DFT results

| Compound | Space group | System | observed | Functional | Remark | Result |
|---|---|---|---|---|---|---|
| hexagonal RhSn | P63/mmc, No. 194 | cell parameters taken from RhBi | - | DFT (LDA) | - | electronic density of states near the Fermi level (within about 0.2 eV) 0.445 states/eV per atom; Fermi velocity averaged over the Fermi surface 6.798 10⁵ m/s |
| monoclinic WMo2C3 | Cm, No. 8 | - | - | HSE12 | - | electronic density of states near the Fermi level (within about 0.2 eV) 0.125 states/eV per atom |
| orthorhombic Y4P3Sb | Cmmm, No. 65 | - | - | OFR2 | - | electronic density of states near the Fermi level (within about 0.2 eV) 0.105 states/eV per atom |
| RuPt2Cd | P4/mmm | - | - | DFT-HSE06 | - | electronic density of states near the Fermi level (within about 0.2 eV) 0.497 states/eV per atom; Fermi velocity averaged over the Fermi surface 5.782 10⁵ m/s |
| HP-LaPdSn | - | uniaxially strained by +4.5% along [11-20] | - | DFT-r2SCAN | - | electronic density of states near the Fermi level (within about 0.2 eV) 0.270 states/eV per atom; E_strain 13.13 meV per atom; uniaxial tensile stress (negative in compression) 3.820 GPa |
| Al2NiSi | P63/mmc | on the lattice of Mg2NiSi | - | r2SCAN+rVV10 | - | electronic density of states near the Fermi level (within about 0.2 eV) 0.636 states/eV per atom |
| NbPt | Pmma | - | - | DFT-HSE06 | - | electronic density of states near the Fermi level (within about 0.2 eV) 0.626 states/eV per atom; Fermi velocity averaged over the Fermi surface 4.957 10⁵ m/s |
| Cu2Sb-type MnAlGe | P4/nmm | - | ordered moment = 1.7 μB (Cu2Sb type, for Mn, M(I) site) | PBEsol+SOC | - | electronic density of states near the Fermi level (within about 0.2 eV) 0.453 states/eV per atom; maximum site-projected spin moment 2.127 μ_B; maximum absolute m_orb over all atomic sites 0.023 μ_B |
| cubic MgZrIrCo | F-43m, No. 216 | +3% (110) biaxial strain | - | MN15-L | - | electronic density of states near the Fermi level (within about 0.2 eV) 0.344 states/eV per atom; Fermi velocity averaged over the Fermi surface 3.525 10⁵ m/s |
| orthorhombic NiCuIn | Imma, No. 74 | cell parameters taken from NiAuIn | - | DFT-PBEsol | - | electronic density of states near the Fermi level (within about 0.2 eV) 0.450 states/eV per atom; maximum site-projected spin moment 0.000 μ_B; Drude ħω_p (rms average over x, y and z) 3.283 eV; mean ρ0 × λ over crystal directions 21.03 10⁻¹⁶ Ω m² |
| cubic ScZrRuPt | F-43m, No. 216 | -1% (001) biaxial strain | - | DFT-r2SCAN | - | electronic density of states near the Fermi level (within about 0.2 eV) 0.670 states/eV per atom; Fermi velocity averaged over the Fermi surface 4.624 10⁵ m/s; E_strain -1.674 meV per atom; half-trace of the in-plane stress tensor (compression negative) 0.843 GPa |
| WMoRu2 | P4/mmm | - | - | SOGGA | - | electronic density of states near the Fermi level (within about 0.2 eV) 0.999 states/eV per atom; Fermi velocity averaged over the Fermi surface 5.284 10⁵ m/s |
| rhombohedral yttrium nickelate (YNiO3) | R-3c, No. 167 | cell parameters taken from LaNiO3 | unstrained YNiO3 (phase not stated): ordered moment = 0.7 μB (for Ni, Ni4+ site, contracted octahedra, neutron diffraction) | DFT-PBEsol | - | electronic density of states near the Fermi level (within about 0.2 eV) 0.344 states/eV per atom; spin polarization near the Fermi level -26.64 %; maximum site-projected spin moment 0.488 μ_B |
| rhombohedral Ca2RuGa3 | R-3m, No. 166 | - | - | DFT-HSE06 | - | electronic density of states near the Fermi level (within about 0.2 eV) 0.399 states/eV per atom |
| hexagonal CuSnBi | P63mc, No. 186 | P = 1 GPa | - | DFT-HSE06 | doubtful: it relaxed to a cell whose proportions differ from the given one's by over 8% | electronic density of states near the Fermi level (within about 0.2 eV) 0.347 states/eV per atom |
| trigonal Fe2Zn3 | P-3m1, No. 164 | - | - | MS-PBEl | - | electronic density of states near the Fermi level (within about 0.2 eV) 0.541 states/eV per atom; spin polarization near the Fermi level -27.54 %; maximum site-projected spin moment 2.470 μ_B |
| MoPt | P-6m2 | - | - | optPBE-vdW | - | electronic density of states near the Fermi level (within about 0.2 eV) 0.808 states/eV per atom; Fermi velocity averaged over the Fermi surface 5.433 10⁵ m/s; Drude ħω_p (rms average over x, y and z) 6.817 eV; basal-plane Drude plasma energy ħω_p 7.010 eV; Drude plasma energy ħω_p along the c axis 6.413 eV; mean ρ0 × λ over crystal directions 6.510 10⁻¹⁶ Ω m² |
| hexagonal Ir2Si | P-62m, No. 189 | - | - | DFT (LDA) | - | electronic density of states near the Fermi level (within about 0.2 eV) 0.868 states/eV per atom |
| tetragonal AuAg2Zn | I-4m2, No. 119 | cell parameters taken from AuCu2Zn | - | TM | - | electronic density of states near the Fermi level (within about 0.2 eV) 0.255 states/eV per atom; Fermi velocity averaged over the Fermi surface 12.56 10⁵ m/s |
| orthorhombic Au2GeSSe2 | Imm2, No. 44 | - | - | optB88-vdW | - | electronic density of states near the Fermi level (within about 0.2 eV) 0.404 states/eV per atom |
| rhombohedral LuTiN2 | R-3m, No. 166 | - | - | r2SCAN+SOC | - | electronic density of states near the Fermi level (within about 0.2 eV) 0.337 states/eV per atom; Fermi velocity averaged over the Fermi surface 5.633 10⁵ m/s |
| Ni3C | R-3c | +2.4% biaxial strain in the (0001) plane, other dimensions held | - | DFT-r2SCAN | - | electronic density of states near the Fermi level (within about 0.2 eV) 0.634 states/eV per atom; E_strain 15.06 meV per atom; half-trace of the in-plane stress tensor (compression negative) 9.722 GPa |
| tetragonal ErFe2Si2 | I4/mmm, No. 139 | +1% (001) biaxial strain | - | DFT-PBEsol | doubtful | electronic density of states near the Fermi level (within about 0.2 eV) 2.151 states/eV per atom; E_strain -18.09 meV per atom |
| hexagonal IrRu3 | P63/mmc, No. 194 | - | - | AM05 | doubtful | electronic density of states near the Fermi level (within about 0.2 eV) 0.824 states/eV per atom |